Simulation summary

| compound | symmetry | case | method | remark | result |
|---|---|---|---|---|---|
| a-In–Ga–Zn–O with cation ratio In:Ga:Zn = 4:2:3 | - | In atom (with a share of the trapped electrons; neighbours O at 2.12, 2.16, 2.18 and 2.20 Å; nearest metal In at 3.09 Å; 2.07 Å from the defect) at an O vacancy (charge 0; the missing O was bonded to 3 In and 1 Zn; nearest metals In at 1.7 Å, In at 2.1 Å, Zn at 2.4 Å, In at 2.7 Å and Zn at 3.1 Å) | LAK ΔSCF on r2SCAN geometries | not checked against measurements; a learned potential made the glass; it may ionize in a larger cell | indium 3d core-level binding energy minus its mean value in the film without defects -0.80 eV |
| clean RuAl(110) surface | - | C atom (bonded to O and Mo, and to 2 Ru of the surface) of intact adsorbed Mo(CO)6, θ = 1.00 nm⁻² | r2SCAN on r2SCAN+rVV10 geometries | at best metastable, as a reacted form is lower | net Bader charge of the carbon atom in the ground state 0.36 e; Q_Bader of C (final state, incl. core-hole charge) -0.31 e; number of electrons gained by the adsorbate on core-hole formation from Bader analysis, which overestimates the charge transfer 1.09 |
| hydroxylated α-cristobalite SiO2(101) (4.9 OH/nm², single silanols) | - | etch step (*O)2SnF2 + H2O(g) → (*O)SnF2(OH) + *OH (H2O breaking the Sn-O back bond; once the site has reacted with 1 HF; Sn in place of the reacting Si atom; the site also has a dative bond to *OH), 1.63 nm² surface cell | r2SCAN+rVV10 | not checked against measurements | pre-reaction adsorption energy (negative = favorable) -1.17 eV; E_rxn (product minus isolated reactants) -0.30 eV |
| F on O's site in amorphous In-Ga oxide (In:Ga = 3:1) | - | at an O site originally bonded to In at 2.15 Å, In at 2.16 Å, In at 2.17 Å, In at 2.21 Å, Fermi level at the conduction band minimum, against ½F2 and ½O2 | HSE06 hybrid DFT | a learned potential made the glass; not checked against measurements; one site in one model; in a larger cell the conduction band may take its electrons | energy required to form the defect in charge state -1 0.87 eV |
| clean (10-10) facet of wurtzite-structure ZnO | - | reaction ZnCl2(en)* + 2 H* (on O) → Zn vacancy holding 2 H + ZnCl2(en)(g) (en = ethylenediamine) at a top Zn atom (originally bonded to 3 O), 1.34 nm² surface cell | HSE06-D3(BJ)//r2SCAN+rVV10 | not checked against measurements; a state may be metastable | E_des(etch product) 3.49 eV |
| gas-phase dissociative electron attachment e⁻ + AlH2Me → AlHMe + H⁻ | - | - | PBE0-D3(BJ)//ωB97X-D3(BJ) | not checked against measurements | Eth (thermochemical, 0 K) 2.81 eV |
| the aqueous oxidation of the Si-Ge bond of SiH(GeH3)(OH)-GeH3 (a cluster model of SiGe) by peracetic acid | - | 3 further explicit waters, etchant at 1 mol/L, multistep oxidation | ωB97M-V/C-PCM//B3LYP-D4 | this method missed its lab check | ΔGRC relative to isolated reactants (T = 25 °C) 23.1 kJ/mol; ΔG for forming the first intermediate, an adduct, from the separate reactants at 25 °C 76.1 kJ/mol; ΔG of the second intermediate vs. separated reactants (adduct, 25 °C) 33.0 kJ/mol; Gibbs energy of the third transition state relative to the separated reactants (Si-O forms, Ge-O forms, Si-Ge breaks and O-O breaks, 25 °C) 85.5 kJ/mol; relative free energy of the product complex (PC) at 25 °C, with the sum of the isolated reactants set to zero -432.2 kJ/mol |
| CCHCHCHCO* → CHCHCHC* + CO* on Rh(211) | - | - | harmonic transition-state theory on optB88-vdW//rev-vdW-DF2 | the same calculation in rev-vdW-DF2 missed its lab check on barriers | log10 k_fwd (s⁻¹) at 200 °C 6.2; log10 k_fwd (s⁻¹) at 300 °C 7.6; log10 k_fwd (s⁻¹) at 400 °C 8.5; common logarithm of the rate constant of the back reaction in s⁻¹ per site, at 300 °C and unit coverages 0.9 |
| bond scission of adsorbed CHC(O)CH2O that gives CH2C(CH)O* and O* on copper (111) | - | - | RPBE//rev-vdW-DF2 | - | ETS − EIS, with the adsorbed reactant as initial state 1.09 eV |
| the reaction MoO2(NH3)Br* → MoO2(NH3)* + Br* on Mo/N-terminated β-Mo2N(001) | - | - | harmonic transition-state theory on r2SCAN+rVV10//rev-vdW-DF2 | the same calculation in rev-vdW-DF2 missed its lab check on barriers; the barrier may be too low, as DFT didn't follow the whole path | log10 k_fwd (s⁻¹) at 200 °C 8.8; log10 k_fwd (s⁻¹) at 300 °C 9.5; log10 k_fwd (s⁻¹) at 400 °C 9.9; common logarithm of the rate constant of the back reaction in s⁻¹ per site, at 300 °C and unit coverages 3.5 |
| V_O in a-In-Ga-Zn-O (In:Ga:Zn = 10:1:1) | - | 177-atom cell, configuration 2 | HSE06 + transition-state theory with r2SCAN prefactors | a learned potential made the glass; not checked against measurements; the highest saddle's energy is only estimated | base-10 logarithm of the defect diffusivity in cm²/s at 100 °C in the +2 charge state -19.9; base-10 logarithm of the defect diffusivity in cm²/s at 200 °C in the +2 charge state -16.1; base-10 logarithm of the defect diffusivity in cm²/s at 300 °C in the +2 charge state -13.6; base-10 logarithm of the defect diffusivity in cm²/s at 400 °C in the +2 charge state -11.8 |
| trigonal La2O3 (lanthanum sesquioxide) | P-3m1 | A-type structure, in tension along [10-10], other stresses relaxed | r2SCAN meta-GGA | - | strain perpendicular to both the pulling direction and [-12-10] at 26.2% axial extension -7.0 %; strain perpendicular to both the pulling direction and [-12-10] at 27.5% axial extension -10.4 % |
| ytterbium-doped ZrO2 in the polar Pca2_1 phase, Yb on 12.5% of cation sites with compensating V_O on 3.12% of O sites | - | unstressed, one Zr28Yb4O62 SQS, uniform polarization inversion, polar → tetragonal → reversed polar | r2SCAN+rVV10 | this method missed its lab check; the path passes a structure below both polar states; real films switch at far lower fields | theoretical intrinsic coercivity from the steepest slope of the polarization-reversal path, forward 7.6 MV/cm; backward intrinsic coercive field (maximum-slope estimate from the switching path) 8.4 MV/cm |
| amorphous In-Ga-Zn oxide (In:Ga:Zn = 4:1:1) | - | O atom (bonded to 3 In and 1 Zn; 2.70 Å from the defect) at an O vacancy holding two H (charge +2; as one H on metal and a hydroxyl; the missing O was bonded to 2 In, 1 Ga and 1 Zn; nearest metals In at 1.6 Å, Ga at 2.4 Å, In at 2.5 Å, Zn at 2.8 Å and In at 3.7 Å) | r2SCAN meta-GGA | such values missed their lab check; a learned potential made the glass | C_Q(¹⁷O) 3.57 MHz; η (EFG) 0.47 |
| Σ17 (530)[001] symmetric tilt grain boundary in β-Sn | - | - | r2SCAN meta-GGA | r2SCAN puts another bulk phase lower; may depend on the cell's size; the boundary is a wide layer | maximum interstitial hole radius (hole center to nearest nucleus) 2.59 Å |
| cubic Al (aluminium) | Fm-3m | under [221] uniaxial tensile stress | r2SCAN meta-GGA | - | small-strain Young's modulus 121 GPa |
| gas-phase reaction Ti(N(CH3)2)3Cp → Ti(N(CH3)2)3 + Cp | - | - | a collision-limit estimate on PBE0-D3(BJ) with Lindemann falloff | not checked against measurements | log10 of the upper-bound rate coefficient in s⁻¹ (300 °C, 100 Pa N2 buffer gas) -8.6 |
| isolated neutral Sn–Au diatomic system | - | collision treated classically, repulsive wall only, lowest state found, as a function of relative translational energy | scalar-relativistic r2SCAN | not checked against measurements | diffusion cross-section Q⁽¹⁾ at E = 100 eV 5.75 Å²; diffusion cross-section Q⁽¹⁾ at E = 300 eV 3.82 Å²; diffusion cross-section Q⁽¹⁾ at E = 1000 eV 2.20 Å²; diffusion cross-section Q⁽¹⁾ at E = 3000 eV 1.24 Å² |
| monoclinic InGaZnO4 (indium gallium zinc oxide) | P2/m | Si-vacancy pair (Si_Ga–V_Zn), Ga and Zn ordered in rows, charge 0, spin 1/2, about C1 symmetry, nucleus: O with 1 Ga at 1.89 Å and 1 Zn at 1.99 Å, with the most spin | r2SCAN on HSE06 geometries | this charge is never the stable one | ¹⁷O quadrupole coupling constant -11.9 MHz; spin density integrated over the atom's Voronoi cell 0.762 electrons |
| regular Al-O bond near the interface of amorphous Al2O3 on β-Ga2O3(-201) | - | 1.7 Å into the amorphous Al2O3 from interface 1, total charge 0, reaction: among the atoms of Al-O + H2, a step that breaks Al-O and forms Al-H | RPBE | one path at one site in one model; a more direct path may be much lower; an end point may not be fully relaxed; the path dips below its start; not checked against measurements | ETS − EIS 0.28 eV |
| gaseous MeSO3H | - | name: methanesulfonic acid | ωB97M-V//ωB97X-D3(BJ) | - | ΔE_relax (cation, neutral geometry → cation geometry) -0.80 eV |
| a free-standing (011) film of 5 cation layers cut from antipolar orthorhombic (Pbca) Hf0.5Zr0.5O2 | - | indexed on a 10.0 × 5.2 × 5.1 Å cell, Hf and Zr in alternate planes, bare | PBEsol on r2SCAN+rVV10 geometries | not checked against measurements | E_rel of the parent crystal (reference: bulk monoclinic P21/c) 40.9 meV per cation |
| Ge dangling bond (backed by three Ge) with added H near the interface of nitrided GeO2 on Ge(001) | - | 0.9 Å on the germanium side of interface no. 1 | HISS | one site in one model; a lower structure may be missing; not checked against measurements | ΔE_rxn for passivation (ref. molecular H2, EF at Ge midgap, neg. = exothermic) -0.69 eV |
| 4 ML MoSe2 with layer sequence (AbA)(BcB)(CaC)(AbA) | - | stacking order: bottom → top, anions: uppercase, doping: symmetric dual gate, carrier temperature: 300 K, geometry: fixed | rev-vdW-DF2 with spin-orbit coupling | not checked against measurements | layer-resolved carrier fraction (layer 1 from the bottom, ne = 0.3×10¹³ cm⁻²) 0.30; layer-resolved carrier fraction (layer 2 from the bottom, ne = 0.3×10¹³ cm⁻²) 0.41; layer-resolved carrier fraction (layer 3 from the bottom, ne = 0.3×10¹³ cm⁻²) 0.23; layer-resolved carrier fraction (layer 4 from the bottom, ne = 0.3×10¹³ cm⁻²) 0.06; layer-resolved carrier fraction (layer 1 from the bottom, ne = 1×10¹³ cm⁻²) 0.29; layer-resolved carrier fraction (layer 2 from the bottom, ne = 1×10¹³ cm⁻²) 0.38 |